Computed values

K3YIr2O9 (space group P-6m2, #187) was studied in r²SCAN, where its E_form equals -1.66 eV per atom.

Within r²SCAN, Li2Mn3B2O7 (space group Cc, #9) is found to have a maximum local magnetic moment of 3.91 μB and an energy by which FM order is favored over the best competing order of -180 meV per magnetic atom.

Within r²SCAN, NaMgH3 (space group Pnma) is found to have a net magnetization of 0.00 μB per atom.

Within r²SCAN, Li3PO4 (space group Pnma) is found to have a net magnetization of 0.00 μB per atom.

Within r2SCAN+U, Mo7O(P2O7)6 (space group Amm2, #38) is found to have a maximum local magnetic moment of 1.66 μB and a magnetization of 0.22 T.

Within r2SCAN+U, cobalt ultraphosphate (space group P2_1/c, #14) (remark: the magnetic order is undecided) is found to have a maximum local magnetic moment of 2.66 μB and a magnetization of 0.17 T.

Pt2ZnAl (space group I4/mmm, #139) was studied in r²SCAN, where its net magnetization equals 0.00 μB per atom.

Within r²SCAN, GdTeI6 (space group P1, #1) is found to have a calculated direct gap Eg^dir of 0.80 eV.

Within PBE, NaLi2AgS2 (space group Ibam, #72) is found to have a D_calc of 3.00 g/cm^3 and a crystal binding energy relative to isolated atoms of 3.15 eV per atom.

Within PBE, Mn2TaO6 (space group P4_2/mnm, #136) is found to have an E_form of -2.11 eV per atom.

InIrF6 (space group R-3, #148) was studied in r²SCAN, where its net magnetization equals 0.00 μB per atom.

Within r²SCAN, CsCuS2 (space group Cmcm, #63) (nonmagnetic calculation) is found to have an average volume per atom of 33.0 Å^3/atom.